r2SCAN+U gives Cu₃Mn(PO₄)₄ [No. 6] a relative change in magnetic moment per unit volumetric strain, (dM/M)/(dV/V) of 0.32 and a bulk modulus under hydrostatic loading of 74.9 GPa.

r2SCAN+rVV10 shifted to the HSE06 gap gives Na₃AlSb₂ [No. 72] a calculated blueshift of the absorption onset from the bandgap of 0.49 eV, a direct-transition absorption onset at α = 10 × 10⁴ cm⁻¹ of 2.15 eV, an α_dir(589 nm) of 7.3 per μm and a theoretical maximum power conversion efficiency of a 0.5 μm thick solar cell from direct absorption of 18.8 %.

DFT-HSE06 gives RbMn(SeO₄)₂ [No. 2] a calculated energy gap of 3.16 eV.

r2SCAN+rVV10 predicts that MnPt₃Te₈ [No. 166] has a magnetization M of 0.27 Bohr magnetons per atom.

DFT-r2SCAN gives NiRh2Pd2 [P-3m1] a Ni magnetic moment of 1.12 μB, a Rh magnetic moment of 0.88 μB and a Pd magnetic moment of 0.34 μB.

DFT-r2SCAN predicts that ZrAuAl [P63mc] has an ε″ (interband, 0.5 eV) of 1.8, an ε″ (interband, 0.75 eV) of 26, an ε″ (interband, 1 eV) of 30, an ε″ (interband, 1.25 eV) of 17, an ε″ (interband, 1.5 eV) of 25 and an ε″ (interband, 2 eV) of 24.

DFT-r2SCAN gives Hf3CoNi2Al3 [P-62m] a Re(ε) at 633 nm of 6.5 and an imaginary part of the relative permittivity at 633 nm of 32.

DFT-r2SCAN predicts that CaIrGe₃ [No. 107] has a lightness (L*) of 77, an a* of 7, a CIE b* of 4 and a CIELAB chroma C* of 9.

r2SCAN+rVV10 gives CH₆CdCl₃N₃ [No. 62] a formation energy relative to the convex hull of 24 meV/atom, a cohesive energy of 3.64 eV/atom and a ρ of 2.27 g/cm³.

DFT-r2SCAN predicts that K₃VO₃S [No. 11] has an average Bader charge of K of 0.85 e, an average Bader charge of V of 2.09 e, an average Bader charge of O of -1.13 e and an average Bader charge of S of -1.23 e.

DFT-r2SCAN predicts that ScRhZn [No. 63] has an intraband plasma frequency of 4.62 eV, a vF,rms of 4.99 ×10⁵ m/s, a ρ0λ product of 12.4 ×10⁻¹⁶ Ω m², a lowest free-carrier plasma energy of 3.81 eV, a highest plasma frequency ωp in any direction of 5.14 eV and a product of bulk resistivity and mean free path (ρ0λ) along the optimal axis of 10.7 ×10⁻¹⁶ Ω m².

DFT-r2SCAN predicts that YMgRhSi₂ [No. 12] has an elastic constant C11 of 140 GPa, an elastic constant C12 of 83.5 GPa, an elastic constant C13 of 68.0 GPa, an elastic constant C22 of 193 GPa, an elastic constant C23 of 55.2 GPa and an elastic constant C33 of 174 GPa.

r2SCAN+U gives NiCo₃(PO₄)₄ [No. 6] a shortest P–O bond length of 1.52 angstrom, a shortest Co–O bond length of 1.85 angstrom and a shortest Ni–O bond length of 1.86 angstrom.

DFT-r2SCAN gives Eu₄N₂BrCl [No. 187] a ΔEf of -1.70 eV/atom.

DFT-r2SCAN gives Ge₂TeS [No. 11] a band gap pressure coefficient of -175 meV/GPa, a calculated change in band gap per unit volumetric strain of 3.22 eV, a calculated change in the smallest direct energy gap per unit volumetric strain of 2.74 eV and a bulk modulus under hydrostatic loading of 18.3 GPa.

DFT-r2SCAN predicts that La₂Ir₃Al [No. 166] (remark: metallic, and in good metals electrons carry most of the heat) has a bulk-to-shear modulus ratio of 2.90, a longitudinal wave speed cL of 4.13 km/s, a transverse sound velocity of 2.01 km/s, an average sound velocity of 2.25 km/s, a Debye characteristic temperature of 251 K and a glass limit of κ_lat of 0.63 W/m·K.